| Compound | Space group | System | Method | Remark | Result |
|---|---|---|---|---|---|
| monoclinic Ga2O3 | - | complex of Si on the Ga site and a H interstitial defect, charge 0, at a 4-fold site of Ga, C1 symmetry, local vibrational mode: the 4th highest of 5, mainly a stretch of O-Si | r2SCAN | its lab check passed, but had no case like this; may lie within the host's longitudinal optical band | isotope shift of the harmonic wavenumber (³⁰Si in place of ²⁸Si at the defect's Si) -6.6 cm-1; isotope shift of the harmonic wavenumber (¹⁸O in place of ¹⁶O at an O 1.70 Å from the defect's Si) -16.8 cm-1 |
| quartz (SiO2) | P3_221 | complex of Al on the Si site and C on the O site, charge +1, C1 symmetry, local vibrational mode: the only one, mainly a stretch of O-C | r2SCAN | its lab check passed, but had no case like this | isotope shift of the harmonic wavenumber (¹³C in place of ¹²C at the defect's C) -32.9 cm-1; isotope shift of the harmonic wavenumber (¹⁸O in place of ¹⁶O at an O 1.29 Å from the defect's C) -31.3 cm-1 |
| C | Fd-3m | N on C's site next to interstitial H, charge 0, C3v symmetry, local vibrational mode: the highest of 2, mainly a stretch of C-H | r2SCAN | - | isotope shift of the harmonic wavenumber (D in place of the defect's H) -908.9 cm-1; harmonic H/D wavenumber ratio (D in place of the defect's H) 1.371; isotope shift of the harmonic wavenumber (¹³C in place of ¹²C at a C 1.04 Å from the defect's H) -7.1 cm-1 |
| Si | - | complex of substitutional Zn and a F interstitial defect, charge 0, Cs symmetry, local vibrational mode: the only one, mainly a stretch of Si-F | r2SCAN | - | isotope shift of the harmonic wavenumber (³⁰Si in place of ²⁸Si at a Si 1.64 Å from the defect's F) -9.1 cm-1 |
| wurtzite GaN | P63mc | Li on Ga's site next to interstitial H, charge -1, C3v symmetry, local vibrational mode: the highest of 6, mainly a stretch of N-H | r2SCAN | - | isotope shift of the harmonic wavenumber (D in place of the defect's H) -967.1 cm-1; harmonic H/D wavenumber ratio (D in place of the defect's H) 1.373; isotope shift of the harmonic wavenumber (¹⁵N in place of ¹⁴N at an N 1.01 Å from the defect's H) -7.0 cm-1 |
| 4H-SiC | P63mc | B on Si's site next to F on C's site, 4H polytype, charge 0, Cs symmetry, local vibrational mode: the 2nd highest of 2, mainly a stretch of Si-F, in a phonon gap | r2SCAN | its lab check passed, but had no case like this | isotope shift of the harmonic wavenumber (¹³C in place of ¹²C at a nearby C) -12.7 cm-1 |
| α-Al2O3 | R-3c | C on Al's site next to interstitial O, charge +2, C1 symmetry, local vibrational mode: the 4th highest of 5 | r2SCAN | its lab check passed, but had no case like this | isotope shift of the harmonic wavenumber (¹³C in place of ¹²C at the defect's C) -8.4 cm-1; isotope shift of the harmonic wavenumber (¹⁸O in place of ¹⁶O at the defect's O) -21.1 cm-1; isotope shift of the harmonic wavenumber (¹⁸O in place of ¹⁶O at an O 1.43 Å from the defect's O) -12.4 cm-1 |
| bixbyite In2O3 | - | complex of C on the O site and N on the O site, charge +3, C1 symmetry, local vibrational mode: the 2nd highest of 7 | r2SCAN | its lab check passed, but had no case like this | isotope shift of the harmonic wavenumber (¹⁵N in place of ¹⁴N at the defect's N) -1.9 cm-1; isotope shift of the harmonic wavenumber (¹³C in place of ¹²C at the defect's C) -32.4 cm-1; isotope shift of the harmonic wavenumber (¹⁸O in place of ¹⁶O at an O 1.32 Å from the defect's C) -12.6 cm-1 |
| monoclinic HfO2 | P2_1/c | complex of Sn on the Hf site and a N interstitial defect, charge 0, at a 3-fold site of O, C1 symmetry, local vibrational mode: the only one, mainly a stretch of O-N | r2SCAN | its lab check passed, but had no case like this | isotope shift of the harmonic wavenumber (¹⁵N in place of ¹⁴N at the defect's N) -19.8 cm-1; isotope shift of the harmonic wavenumber (¹⁸O in place of ¹⁶O at an O 1.33 Å from the defect's N) -32.9 cm-1 |
| InGaZnO4 | P2/m | complex of Mg on the Zn site and Si on the Ga site, Ga and Zn ordered in rows, charge +1, C1 symmetry, local vibrational mode: the 2nd highest of 4 | r2SCAN | its lab check passed, but had no case like this | isotope shift of the harmonic wavenumber (³⁰Si in place of ²⁸Si at the defect's Si) -12.4 cm-1 |
| GaAs | - | complex of S on the As site and Si on the As site, charge 0, Cs symmetry, local vibrational mode: the 2nd highest of 3 | r2SCAN | - | isotope shift of the harmonic wavenumber (³⁰Si in place of ²⁸Si at the defect's Si) -10.6 cm-1 |
| β-Si3N4 | - | H interstitial defect, charge -1, Cs symmetry, local vibrational mode: the 2nd highest of 3 | r2SCAN | - | isotope shift of the harmonic wavenumber (D in place of the defect's H) -489.1 cm-1; harmonic H/D wavenumber ratio (D in place of the defect's H) 1.371 |
| monoclinic ZrO2 | P21/c | Sc on Zr's site next to interstitial H, charge 0, C1 symmetry, local vibrational mode: the 3rd highest of 3, a bend or wag of H across its bond to O | r2SCAN | may lie within the host's longitudinal optical band | isotope shift of the harmonic wavenumber (¹⁸O in place of ¹⁶O at an O 0.98 Å from the defect's H) -2.4 cm-1 |
| wurtzite AlN | P63mc | Hf on Al's site next to interstitial N, charge -2, Cs symmetry, local vibrational mode: the highest of 3 | r2SCAN | - | isotope shift of the harmonic wavenumber (¹⁵N in place of ¹⁴N at the defect's N) -3.5 cm-1; isotope shift of the harmonic wavenumber (¹⁵N in place of ¹⁴N at an N 2.28 Å from the defect's N) -27.0 cm-1 |
| 2H-MoS2 | - | complex of O on the S site and Ta on the Mo site, 2H polytype, at the measured lattice, charge -1, Cs symmetry, local vibrational mode: the highest of 3 | r2SCAN | - | isotope shift of the harmonic wavenumber (¹⁸O in place of ¹⁶O at the defect's O) -26.5 cm-1 |
| zinc blende Si0.5Ge0.5 | F-43m | complex of a H interstitial defect and an O interstitial defect, an ordered alloy, charge -1, Cs symmetry, local vibrational mode: the 6th highest of 8, mostly of atoms other than the defect's H and O | r2SCAN | - | isotope shift of the harmonic wavenumber (³⁰Si in place of ²⁸Si at a Si 1.60 Å from the defect's H) -10.7 cm-1 |
| C-type Y2O3 | - | complex of Si on the Y site and an Y vacancy, charge -2, C1 symmetry, local vibrational mode: the 4th highest of 4, mainly a stretch of O-Si | r2SCAN | its lab check passed, but had no case like this | isotope shift of the harmonic wavenumber (³⁰Si in place of ²⁸Si at the defect's Si) -4.8 cm-1; isotope shift of the harmonic wavenumber (¹⁸O in place of ¹⁶O at an O 1.69 Å from the defect's Si) -21.4 cm-1 |